* clean Ru(0001), band of the Ti-Cl stretch of Cl bonded to Ti (one mode per cell) at the reacting site before the step TiCl3* → TiCl2* + Cl* (earlier: TiCl4 dissociates at its bond to Cl), simulation cell of 1.0 nm²: DFT (PBEsol) (remark: such values missed their lab check in r2SCAN+rVV10) wave number (harmonic) 444 cm⁻¹
* chlorinated monoclinic HfO2(-111), with 9.2 Cl per nm², reaction Hf* + 4 Cl* + 2 H2O(g) → Hf vacancy + HfCl2(OH)2(g) + 2 HCl(g) at a top Hf atom (originally bonded to 4 O and 3 Cl), 1.31 nm² cell: ωB97M-V//r2SCAN+rVV10 (remark: r2SCAN+rVV10 missed its lab check on which materials etch; includes the strain of a crowded layer; may include a rearrangement of the surface) overall energy of reaction per atom etched 2.24 eV
* bare AlN(101̄0) surface, surface Al atom (bonded to 4 N, and to Ga of the adsorbate; 1.0 Å below the adsorbate-free surface's top heavy atom) beside reacted GaEt3 (split into C4H10Ga (on Al and N) and C2H5 (on Al)), 1.08 nm⁻² coverage: HSE06 ΔSCF on r2SCAN+rVV10 geometries (remark: its lab check passed, but had no case like this; other products may be lower) ΔBE(Al 2p3/2) vs. the substrate peak 0.24 eV
* Au4 cluster adsorbed on monolayer MoSe₂, most stable configuration found, no reaction with the surface: DFT (PBEsol) (remark: the same calculation in r2SCAN+rVV10 missed its lab check) Eb = [n E_adatom/slab − E_cluster/slab − (n − 1) E_slab]/n 1.20 eV, dissociation energy for loss of one atom as an isolated adatom 1.94 eV, energy per atom relative to the bulk metal 1.42 eV, E_bind per atom, free-atom reference (positive = stable) 2.31 eV, splitting energy into 2-atom + 2-atom adsorbed clusters 1.34 eV